Calculated properties

When BaCaMnCoO₅ (I4/mmm, No. 139) is calculated with PBEsol (remark: doubtful), the heat of formation is -2.14 eV/atom.
We ran r2SCAN on Fe₅Ni₄Ir₂Ga (P1, No. 1) (remark: doubtful) and found that its heat of formation is -0.16 eV/atom.
When RuIn₃ (P4₂/mnm, No. 136) is calculated with HSE06 (remark: doubtful: it includes the strain energy of another functional's geometry), the heat of formation is -0.29 eV/atom.
When CdSn₄Te₅ (I4/m, No. 87) is calculated with PET-OMAD-S (machine-learned potential), the heat of formation is -0.29 eV/atom.